Simulation summary

rVV10 gives Vac_N⁰ (site 2 of 5) in In₆N₅As (P3m1, No. 156) (36-atom host supercell, chemical potentials taken from the elemental phases) (remark: doubtful: it includes the strain energy of another functional's geometry) an E_form of 1.46 eV.